Simulation summary

Q: What does optPBE-vdW give for Zr₃GaSe in Cmcm?
A: The volume per atom is 21.5 Å³ per atom.

Task: estimate the LDA (VWN) result for the (0001) surface of rhombohedral NdOF in R-3m (6.5 Å film).
Answer: net spin moment 1.00 μB per atom

Q: What does r2SCAN give for a neutral Au vacancy (site 3 of 3) in Mg2Sc2Au3Zn in P-4m2 (32-atom cell, from the pure elements)?
A: The energy of formation is 2.12 eV.

Task: estimate the r2SCAN result for Ni₅AlIn₂ in Cmmm.
Answer: electronic DOS in a window of about ±0.4 eV centered on the Fermi energy 0.540 states/eV per atom and ΔH_mix relative to Ni₅Al₃ (Cmmm) and Ni₅In₃ (Cmmm) 31.52 meV per atom

Q: What does HSE06 give for CsK2AsO4 in I-42m?
A: The lattice parameter a is 6.394 Å, the c is 8.033 Å, the calculated density is 3.540 g/cm3, the avg. NN distance rNN is 2.128 Å and the separation of the closest pair of atoms is 1.697 Å.

Q: What does PBEsol give for B-site Ge (Ge_B) (site 1 of 4) in Al₃B₄N₆As in R3m (25% Ge doping)?
A: The electronic DOS in a window of about ±0.4 eV centered on the Fermi energy is 0.170 states/eV per atom.

Q: What does HSE06 give for In-site Sn (Sn_In) in Pt₇In in Fm-3m (on 1 of 4 sublattice sites)?
A: The electronic DOS in a window of about ±0.4 eV centered on the Fermi energy is 0.796 states/eV per atom.

Q: What does r2SCAN give for SrMg2Rh in R3m?
A: The volume per atom is 26.0 Å³ per atom.

Task: estimate the LDA result for Li₂TeF₆ in P312.
Answer: volume per atom 11.2 Å³ per atom

Q: What does PBEsol give for a neutral Mn monovacancy (V_Mn) (next to 1 Cr and 6 Te) in Mn₂TiCrTe₆ in R3 (supercell of 30 atoms)?
A: The electronic DOS in a window of about ±0.4 eV centered on the Fermi energy is 0.653 states/eV per atom, the spin polarization near EF is 6.53 %, the total spin magnetic moment of the cell is 10 μB and the maximum spin magnetic moment on a single atom is 3.420 μB.

Q: What does r2SCAN give for MgBiO₃ in R-3?
A: The computed energy band gap is 1.19 eV.

Task: estimate the r2SCAN result for Sr₂OPo in P4/nmm.
Answer: volume per atom 28.3 Å³ per atom